{"formula": "In2GaAlSb4", "sg": "Amm2", "case": "+1% biaxial strain in the (001) plane", "xc": "r2SCAN meta-GGA", "volume [Å³ per atom]": 32.4}
{"formula": "Ti5In3", "sg": "Cmmm", "case": "on the lattice of Ti5Mg3", "xc": "r2SCAN meta-GGA", "electronic density of states near the Fermi level (within about 0.2 eV) [states/eV per atom]": 1.048, "arithmetic mean of the Voigt and Reuss shear moduli [GPa]": 56.17, "Young's modulus E in the Hill approximation [GPa]": 144.0, "Poisson's ratio from the Hill-averaged bulk and shear moduli": 0.282, "polycrystalline longitudinal sound velocity [km/s]": 5.309, "transverse elastic wave velocity in the polycrystal [km/s]": 2.926}
{"formula": "Pd2Al", "sg": "Pnma", "xc": "DFT (PBEsol)", "electronic density of states near the Fermi level (within about 0.4 eV) [states/eV per atom]": 0.373}
{"formula": "La₃Pb₇", "sg": "Cmmm, #65", "xc": "r2SCAN meta-GGA", "remark": "without LO-TO splitting", "highest Γ-point phonon frequency [1/cm]": 125}
{"formula": "Ge₂H₇N₃O₂", "sg": "P1̄, #2", "xc": "r2SCAN+D3(BJ)", "volume [Å³ per atom]": 10.6}
{"formula": "V₂IrNi₂Si₄", "sg": "P3m1, #156", "xc": "SCAN+rVV10", "magnetic moment per atom [μB per atom]": 0.20}
{"formula": "β-MoGe2", "sg": "I4/mmm", "case": "+0.8% uniaxial strain along [110]", "xc": "r2SCAN meta-GGA", "electronic density of states near the Fermi level (within about 0.2 eV) [states/eV per atom]": 0.151, "average electron speed at the Fermi level [10⁵ m/s]": 4.182, "strain energy Es [meV per atom]": 0.984, "uniaxial stress σ (positive in tension) [GPa]": 2.878}
{"formula": "Pt2Al", "sg": "Pmma", "case": "-1% biaxial strain in the (100) plane", "xc": "MACE-MPA-0 (machine-learned potential)", "volume [Å³ per atom]": 14.8}